Calculations on ordered K<sub>0.8</sub>Na<sub>0.2</sub>Cl in R-3m, rhombohedral with HSE06 hybrid DFT yield a theoretical band gap E<sub>g</sub> of 6.52 eV.
Calculations on ZnAl<sub>4</sub>As<sub>4</sub>Se in R3m, rhombohedral with HSE06 hybrid DFT yield a theoretical band gap E<sub>g</sub> of 2.12 eV.
Calculations on rhombohedral LaFeO<sub>3</sub> with HSE06 hybrid DFT yield a theoretical band gap E<sub>g</sub> of 3.73 eV.
As measured, Ca2Sb2O7 (Imma) has a band gap of 3.9 eV (weberite). With r2SCAN meta-GGA, we obtain for weberite Ca<sub>2</sub>Sb<sub>2</sub>O<sub>7</sub> a theoretical band gap E<sub>g</sub> of 2.69 eV.
With HSE06 hybrid DFT, we obtain for hexagonal antiperovskite Ba3SbN in P63/mmc a theoretical band gap E<sub>g</sub> of 1.43 eV.
With HSE06 hybrid DFT, we obtain for Rb<sub>2</sub>Sr(CO<sub>3</sub>)<sub>2</sub> in R-3m, rhombohedral a theoretical band gap E<sub>g</sub> of 5.95 eV.
Calculations on TiGeO4 in P2/c with HSE06 hybrid DFT yield a theoretical band gap E<sub>g</sub> of 3.94 eV.
With HSE06 hybrid DFT, we obtain for Mn<sub>2</sub>Ti<sub>3</sub>Sn(PO<sub>4</sub>)<sub>6</sub> in R3, rhombohedral a theoretical band gap E<sub>g</sub> of 1.61 eV.